First-principles data

Q: What does rev-vdW-DF2 give for an ordered monolayer of the alcohol C10H5F17O (R-OH → RO* + H*, R = 1H,1H,2H,2H-perfluorodecyl, H* on a surface anion) on bare Cu2O(111) (3.23 molecules per nm², 1 per cell) (remark: not checked against measurements; a non-stoichiometric surface may be more stable; protons moved, so the layer isn't quite the equation's product; includes a rearrangement of the surface)?
A: The ΔE_rxn per molecule (vs uncoated surface + gas, negative if favourable) is -1.87 eV and the area-normalized reaction energy with respect to the uncoated substrate and the vapor (negative values favorable) is -6.0 eV/nm².

Q: What does BEEF-vdW on rev-vdW-DF2 geometries give for an ordered monolayer of the carboxylic acid C12H24O3 (R-COOH → RCOO* + ½ H2, R = 11-hydroxyundecyl) on bare Mo(110) (3.58 molecules per nm², 1 per cell) (remark: not checked against measurements; a carboxylate has bent over, and binds through its carbon too)?
A: The ΔE_rxn per molecule (vs uncoated surface + gas, negative if favourable) is -2.58 eV.

Task: estimate the BEEF-vdW on rev-vdW-DF2 geometries result for an ordered monolayer of the sulfonic acid C4H10O3S (R-SO3H → RSO3* + H*, R = butyl, H* on a surface anion) on clean alpha-Al2O3 (0001) (2.56 molecules per nm², 1 per cell) (remark: not checked against measurements).
Answer: ΔE_rxn per molecule (vs uncoated surface + gas, negative if favourable) -2.75 eV

Task: estimate the rev-vdW-DF2 result for an ordered monolayer of the sulfonic acid C6H6O3S (R-SO3H → RSO3* + ½ H2, R = phenyl) on bare Cu(111) (5.21 molecules per nm², 2 per cell) (remark: not checked against measurements).
Answer: ΔE_rxn per molecule (vs uncoated surface + gas, negative if favourable) -0.73 eV, area-normalized reaction energy with respect to the uncoated substrate and the vapor (negative values favorable) -3.8 eV/nm² and substrate workfunction (WF) before SAM deposition 5.07 eV

Task: estimate the rev-vdW-DF2 result for an ordered monolayer of the thiol C12H26S (R-SH → RS* + H*, R = dodecyl, H* on a surface anion) on bare m-WO3(001) surface (3.69 molecules per nm², 2 per cell) (remark: not checked against measurements; protons moved, so the layer isn't quite the equation's product).
Answer: ΔE_rxn per molecule (vs uncoated surface + gas, negative if favourable) -1.84 eV and area-normalized reaction energy with respect to the uncoated substrate and the vapor (negative values favorable) -6.8 eV/nm²

Task: estimate the r2SCAN+rVV10 on rev-vdW-DF2 geometries result for an ordered monolayer of the alcohol C10H5F17O (R-OH → RO* + H*, R = 1H,1H,2H,2H-perfluorodecyl, H* on a surface anion) on bare m-HfO2(-111) surface (3.44 molecules per nm², 3 per cell) (remark: not checked against measurements; protons moved, so the layer isn't quite the equation's product).
Answer: ΔE_rxn per molecule (vs uncoated surface + gas, negative if favourable) -2.43 eV

Task: estimate the BEEF-vdW on rev-vdW-DF2 geometries result for an ordered monolayer of the thiol C11H24S (R-SH → RS* + H*, R = undecyl, H* on a surface anion) on clean (101) facet of anatase-phase TiO2 (3.45 molecules per nm², 2 per cell) (remark: not checked against measurements; protons moved, so the layer isn't quite the equation's product).
Answer: ΔE_rxn per molecule (vs uncoated surface + gas, negative if favourable) -1.16 eV

Task: estimate the rev-vdW-DF2 result for an ordered monolayer of the alkyne C8H6 (R-C≡CH → RCC* + ½ H2, R = phenyl) on adsorbate-free W(110) surface (4.04 molecules per nm², 2 per cell) (remark: not checked against measurements).
Answer: ΔE_rxn per molecule (vs uncoated surface + gas, negative if favourable) -4.04 eV, area-normalized reaction energy with respect to the uncoated substrate and the vapor (negative values favorable) -16.3 eV/nm² and substrate workfunction (WF) before SAM deposition 5.07 eV